Simulation summary

r2SCAN meta-GGA gives an O atom (bonded to 1 In and 2 Ga at 1.84 to 2.11 Å) (the lower in coupling of 2 such) in InGaZnO4 (amorphous, low density, 4.75 g/cm³) (quenched structure 5, no defects) (remark: such values missed their lab check; a learned potential made the glass) a quadrupole coupling C_Q of ¹⁷O of 5.08 MHz and a field-gradient asymmetry η of 0.81.